First-principles data

[RPBE at r2SCAN's lattice] diamond cubic silicon [Fd-3m, No. 227], Sn-C pair (Sn_Si–C_i), charge 0, Cs symmetry, local vibrational mode: the 2nd highest of 3: harmonic frequency calculated in the 64-atom host supercell with one k-point = 851 cm^-1
[r2SCAN+rVV10] amorphous SiO2 with a surface OH density of 4.1 nm⁻², band of the Si-O stretch of OH bonded to Si (mixed with the antisymmetric Mo-O stretch of O bonded to Mo and Si; Si-O stretch of O bonded to Mo and Si; the lower in wavenumber of 2 such; one mode per cell) at the reacting site after the step O-H* + O-MoCl4* → (O)2MoCl3* + HCl (earlier: MoCl5 binds at O-H and loses Cl as HCl), 1.5 nm² cell (remark: such values missed their lab check in r2SCAN+rVV10; one small patch, and a learned potential made the glass; the product may have lower forms): harmonic frequency = 936 cm^-1, vibrational wavenumber in the harmonic approximation with hydrogen exchanged for deuterium = 924 cm^-1